{"formula": "Ba2 F6 Sn1", "sg": "Immm", "xc": "MS0", "calculated lowest direct bandgap [eV]": 4.753}
{"formula": "CsInBr2", "sg": "R-3m", "xc": "r2SCAN", "calculated lowest direct bandgap [eV]": 3.193}